HfV₂N₂ (Immm), constrained to the HfTi₂N₂ lattice; HSE06 hybrid DFT; calculated E_gap 0.0 eV
InGa₇Te₂Se₆ (P3m1), +2.4% biaxial strain parallel to (0001); r2SCAN+D3(BJ); volume per atom 27 Å³ per atom